Calculated properties

crystal, system, theory, remark, Ru–H bond length of the newly formed bond in the product [Å]
"β-Si3N4(0001) with 6.0 OH and 6.0 NH per nm², carrying the product of O-H* + Ru(tmm)(CO)3 → O-Ru(CO)3(tmm·H)*", "reaction Ru(CO)3(tmm·H)* + H2 → Ru(CO)2(tmm·H)(H2)* + CO, 1.50 nm² of surface per supercell", r2SCAN+rVV10, the slab has a lower form, 1.77